Calculated properties

gaseous ZnF(acac), name: (acetylacetonato)fluorozinc / PBE0-D3(BJ)//ωB97X-D3(BJ) (remark: not checked against measurements) / vertical IE 9.23 eV / adiabatic IP 8.79 eV / EA_v 0.27 eV / adiabatic electron affinity E<sub>ea</sub> 0.59 eV / vertical detachment energy of the anion 0.89 eV
gaseous Al(SiCl3)Cl2, name: dichloro(trichlorosilyl)aluminium / PBE0-D3(BJ)//ωB97X-D3(BJ) (remark: not checked against measurements) / vertical IE 10.20 eV / adiabatic IE with rearrangement upon ionization 9.14 eV / EA_v 0.95 eV / adiabatic electron affinity E<sub>ea</sub> 1.93 eV / vertical detachment energy of the anion 2.96 eV
gaseous NbCl, name: niobium monochloride / PBE0-D3(BJ)//ωB97X-D3(BJ) (remark: not checked against measurements) / vertical IE 7.38 eV / adiabatic IP 7.26 eV / EA_v 0.82 eV
gaseous WO2(OMe), name: methoxodioxotungsten / PBE0-D3(BJ)//ωB97X-D3(BJ) (remark: not checked against measurements) / vertical IE 9.37 eV / adiabatic IP 8.72 eV / EA_v 1.75 eV / adiabatic electron affinity E<sub>ea</sub> 1.92 eV / vertical detachment energy of the anion 2.10 eV
gaseous SnH2(NH2)2, name: diamidodihydridotin / ωB97M-V//ωB97X-D3(BJ) (remark: not checked against measurements) / vertical IE 9.14 eV / adiabatic IP 8.52 eV
gaseous MoH(CO), name: carbonylhydridomolybdenum / PBE0-D3(BJ)//ωB97X-D3(BJ) (remark: not checked against measurements) / vertical IE 8.04 eV / adiabatic IP 7.11 eV / EA_v 0.80 eV
gaseous TiF3(NH2), name: amidotrifluorotitanium / ωB97M-V//ωB97X-D3(BJ) (remark: not checked against measurements) / vertical IE 10.90 eV / adiabatic IP 10.13 eV / EA_v 0.43 eV / adiabatic electron affinity E<sub>ea</sub> 1.29 eV / vertical detachment energy of the anion 2.06 eV
gaseous CuI, name: copper monoiodide / ωB97M-V//ωB97X-D3(BJ) (remark: includes a large, rough spin-orbit shift) / vertical IE 8.76 eV
gaseous SiH(NHMe), name: hydrido(methylamido)silicon / r2SCAN-D4//ωB97X-D3(BJ) (remark: not checked against measurements) / vertical IE 8.41 eV / adiabatic IP 8.01 eV
gaseous HfOCl, name: chlorooxohafnium / r2SCAN-D4//ωB97X-D3(BJ) (remark: not checked against measurements) / vertical IE 7.85 eV / adiabatic IP 7.71 eV / EA_v 1.62 eV / adiabatic electron affinity E<sub>ea</sub> 1.64 eV / vertical detachment energy of the anion 1.77 eV
gaseous 4-MeC6H4NH2, name: 4-methylaniline / B2GP-PLYP-D3(BJ)//ωB97X-D3(BJ) / vertical IE 7.71 eV / adiabatic IP 7.38 eV
gaseous C2HF, name: fluoroacetylene / CCSD(T)//ωB97X-D3(BJ) / vertical IE 11.46 eV / adiabatic IP 11.19 eV
gaseous SF3Cl, name: chlorotrifluorosulfur / B2GP-PLYP-D3(BJ)//ωB97X-D3(BJ) (remark: not checked against measurements) / vertical IE 12.20 eV / adiabatic ionisation energy (cation relaxes to weakly associated fragments) 10.30 eV / EA_v 0.50 eV / vertical detachment energy of the anion 4.51 eV
gaseous Pt(PF3)2, name: bis(trifluorophosphine)platinum / r2SCAN-D4//ωB97X-D3(BJ) (remark: not checked against measurements) / vertical IE 9.25 eV / adiabatic IP 8.71 eV / EA_v 0.81 eV / adiabatic electron affinity E<sub>ea</sub> 1.24 eV / vertical detachment energy of the anion 1.54 eV
gaseous IrI3, name: iridium triiodide / PBE0-D3(BJ)//ωB97X-D3(BJ) (remark: not checked against measurements; includes a large, rough spin-orbit shift; a ground state's spin is unsure) / vertical IE 8.12 eV
gaseous SiHCl, name: chlorosilylene / CCSD(T)//ωB97X-D3(BJ) / vertical IE 9.53 eV / adiabatic IP 9.17 eV / adiabatic electron affinity E<sub>ea</sub> 1.13 eV
gaseous Co(SiH3)(CO)4, name: tetracarbonyl(silyl)cobalt / ωB97M-V//ωB97X-D3(BJ) (remark: not checked against measurements; the double hybrid and the other functionals disagree) / vertical IE 8.54 eV / adiabatic IP 7.63 eV / EA_v 0.01 eV / adiabatic electron affinity E<sub>ea</sub> 0.79 eV / vertical detachment energy of the anion 1.75 eV
gaseous Zn(tBu)2, name: bis(tert-butyl)zinc / r2SCAN-D4//ωB97X-D3(BJ) (remark: this method's mean absolute error is over its lab check's limit) / vertical IE 7.42 eV
gaseous Cu(OMe), name: methoxocopper / r2SCAN-D4//ωB97X-D3(BJ) (remark: not checked against measurements) / vertical IE 8.34 eV / adiabatic IP 8.27 eV / EA_v 1.20 eV / adiabatic electron affinity E<sub>ea</sub> 1.24 eV / vertical detachment energy of the anion 1.36 eV
gaseous InBr3(NCMe), name: (acetonitrile)tribromoindium / PBE0-D3(BJ)//ωB97X-D3(BJ) (remark: not checked against measurements) / vertical IE 9.42 eV / adiabatic IP 8.96 eV / EA_v 0.39 eV / adiabatic electron affinity for forming the anion as weakly bound fragments 2.12 eV / vertical electron detachment energy of the weakly bound anionic fragment complex 3.78 eV
gaseous TeOCl2, name: dichlorooxotellurium / B2GP-PLYP-D3(BJ)//ωB97X-D3(BJ) (remark: not checked against measurements) / vertical IE 10.81 eV / adiabatic IP 10.41 eV / EA_v 0.89 eV / vertical detachment energy of the anion 3.90 eV
gaseous MgF, name: magnesium monofluoride / ωB97M-V//ωB97X-D3(BJ) (remark: not checked against measurements) / vertical IE 7.81 eV / adiabatic IP 7.76 eV / EA_v 1.37 eV / adiabatic electron affinity E<sub>ea</sub> 1.41 eV / vertical detachment energy of the anion 1.45 eV
gaseous FNO, name: nitrosyl fluoride / r2SCAN-D4//ωB97X-D3(BJ) (remark: not checked against measurements) / vertical IE 12.94 eV / adiabatic ionisation energy (cation relaxes to weakly associated fragments) 12.25 eV / EA_v 0.33 eV / adiabatic electron affinity with substantial bond lengthening in the anion 1.32 eV / VDE (anion optimizes to a highly stretched structure) 2.14 eV
gaseous SrO, name: strontium monoxide / B2GP-PLYP-D3(BJ)//ωB97X-D3(BJ) (remark: not checked against measurements) / vertical IE 6.65 eV / adiabatic IP 6.57 eV / EA_v 0.62 eV / adiabatic electron affinity E<sub>ea</sub> 0.68 eV / vertical detachment energy of the anion 0.70 eV
gaseous W(CO)5(CNMe), name: pentacarbonyl(methyl isocyanide)tungsten / PBE0-D3(BJ)//ωB97X-D3(BJ) (remark: not checked against measurements) / vertical IE 7.72 eV / adiabatic IP 7.65 eV
gaseous CF3CF=CH2, name: 2,3,3,3-tetrafluoropropene / ωB97M-V//ωB97X-D3(BJ) / vertical IE 11.10 eV / adiabatic IP 10.64 eV
gaseous W(NH3), name: amminetungsten / B2GP-PLYP-D3(BJ)//ωB97X-D3(BJ) (remark: not checked against measurements) / vertical IE 5.99 eV / adiabatic IP 6.00 eV / adiabatic electron affinity for forming the anion as weakly bound fragments 0.04 eV / vertical electron detachment energy of the weakly bound anionic fragment complex 1.20 eV
gaseous W(OH), name: hydroxotungsten / B2GP-PLYP-D3(BJ)//ωB97X-D3(BJ) (remark: not checked against measurements; a ground state's spin is unsure) / vertical IE 7.40 eV / adiabatic IP 7.35 eV / EA_v 0.66 eV / adiabatic electron affinity E<sub>ea</sub> 0.79 eV
gaseous tBuCHO, name: 2,2-dimethylpropanal / ωB97M-V//ωB97X-D3(BJ) / vertical IE 9.66 eV / adiabatic IP 9.35 eV
gaseous CNMe, name: methyl isocyanide / B2GP-PLYP-D3(BJ)//ωB97X-D3(BJ) / vertical IE 11.34 eV / adiabatic IP 11.27 eV
gaseous Si(OEt)4, name: tetraethoxysilane (TEOS) / r2SCAN-D4//ωB97X-D3(BJ) (remark: not checked against measurements) / vertical IE 8.97 eV / adiabatic IP 8.80 eV
gaseous FeCp(SiH3)(CO)2, name: dicarbonyl(cyclopentadienyl)(silyl)iron / PBE0-D3(BJ)//ωB97X-D3(BJ) (remark: not checked against measurements) / vertical IE 7.95 eV / adiabatic electron affinity E<sub>ea</sub> 0.60 eV / vertical detachment energy of the anion 1.14 eV